Computed values

* S at the Σ9 (221)[1-10] symmetric tilt grain boundary in bcc Mo, one solute atom per 0.89 nm²: DFT-PBEsol (remark: the same calculation in r2SCAN missed its lab check) E_seg at the most favorable segregation site, relative to a substitutional site in bulk Mo (negative if bound) -2.39 eV